cubic MoMnIrGe (F$\bar{4}$3m, cubic), 193Ir Mössbauer spectroscopy by r2SCAN meta-GGA => Ir isomer shift relative to Ir metal -0.48 mm/s, Ir Mössbauer ΔE$_Q$ 0.00 mm/s
orthorhombic TiIrO$_4$ (Cmmm, orthorhombic), 193Ir Mössbauer spectroscopy by r2SCAN meta-GGA => Ir isomer shift relative to Ir metal -0.90 mm/s
trigonal BaLaIr (P$\bar{3}$m1, trigonal), 193Ir Mössbauer spectroscopy by r²SCAN+rVV10 => Ir isomer shift relative to Ir metal 3.28 mm/s
orthorhombic V$_6$Mo$_5$Ir (Immm, orthorhombic), 193Ir Mössbauer spectroscopy by r2SCAN meta-GGA => Ir isomer shift relative to Ir metal 1.63 mm/s